Simulation summary

Compound, Symmetry, Theory, Density [g/cm³], Energy above competing phases [meV/atom], Cohesive energy [eV/atom], States at Fermi level [per eV per atom]
CoNiAlSi₂, "P3m1, no. 156", r2SCAN meta-GGA, 5.44, 51, 4.93, 0.24